Computed values

With PBE+D3(BJ), we obtain for an isolated sheet of SnGeSb4Te8 (-0.8% in-plane uniaxial strain perpendicular to the shortest lattice vector) a calculated direct band gap of 0.374 eV. Calculations on CdHg3Br8 in P-42m with HSE06@PBE yield a calculated direct band gap of 2.579 eV.